First-principles data

With r2SCAN+rVV10, we obtain for Na3TaS4 (P-43n) a volumetric mass density of 3.06 g/cc, an energy relative to competing phases of 71 meV per atom and an E_coh of 4.27 eV/atom.
Calculations on K3Fe5O10 (Cm) with r2SCAN yield a largest atom-resolved magnetic moment of 3.82 μ_B, a volume magnetization μ0M of 0.15 T and a FM stabilisation energy against the most favourable competing order of -87 meV per magnetic atom.
With r2SCANh, we obtain for AlSbTe (R3) a calculated E_gap of 2.32 eV.
Calculations on LiRhSiO4 (Imma) with r2SCAN yield a volumetric mass density of 4.96 g/cc, an energy relative to competing phases of 38 meV per atom and an E_coh of 5.40 eV/atom.
With PBE, we obtain for Cu2HfTe3 (C2/m) a heat of formation of -0.47 eV/atom.
Calculations on ThPtSn (P63mc) with r2SCAN yield a heat of formation of -1.08 eV/atom.
With r2SCAN, we obtain for CoB4 (Pnnm) a volumetric mass density of 4.69 g/cc, an energy relative to competing phases of 89 meV per atom, an E_coh of 5.92 eV/atom and an electronic density of states at the Fermi level N(EF) of 0.19 per eV per atom.
With r2SCAN+rVV10, we obtain for BiCuPdO4 (C2/c) an incompressibility of 161 GPa.
Calculations on Mg2ZnWO6 (R3) with HSE06 yield a magnetization M of 0.00 μB per atom.
With r2SCAN, we obtain for SrPd2Pb2 (C2/m) a magnetization M of 0.00 μB per atom.
With DD-r2SCANH, we obtain for KNaSiF6 (F-43m) a calculated E_gap of 14.43 eV.
Calculations on Tm4Rh3IrH6 (Im-3m) with r2SCAN (remark: 4f moments left out) yield a magnetization M of 0.00 μB per atom.